Simulation summary

O at an interstitial site near the interface between the WSe₂ monolayer and its amorphous HfO₂ overlayer, 0.1 Å into the monolayer WSe2 from interface 1, bonded to 1 Hf + 1 Se at charge 0, bonded to 3 Hf at charge -2; r²SCAN+rVV10 (remark: one site in one model; one charge is only metastable; includes a wider rearrangement of the stack; the defect moves or rebonds away from this site; not converged with the cell's size; its depth differs with its charge; the same calculation in HSE06 missed its lab check); thermodynamic charge transition level ε(0/-2) relative to the valence band maximum of monolayer WSe₂: -0.67 eV; thermodynamic charge transition level ε(-1/-2) relative to the valence band maximum of monolayer WSe₂: -1.73 eV